According to r2SCAN ΔSCF on r2SCAN+rVV10 geometries, a surface Rh atom (bonded to 9 Rh, and to O and C of the adsorbate; level with the adsorbate-free surface's top heavy atom) beside reacted W(CO)6 (split into C4O4W (on Rh) and 2 × CO (on Rh)) on clean Rh(111) (coverage 1.01 × 10¹⁴ cm⁻²) (remark: its lab check passed, but had no case like this; other products may be lower) has a Rh 3d5/2 binding energy (referenced to the Fermi level, calibrated to one measured line) of 307.11 eV, a Rh 3d5/2 binding energy shift relative to the substrate peak of -0.11 eV, an initial-state contribution to the Rh 3d5/2 core-level shift relative to the substrate peak of -0.21 eV and a final-state contribution to the Rh 3d5/2 core-level shift relative to the substrate peak of 0.10 eV.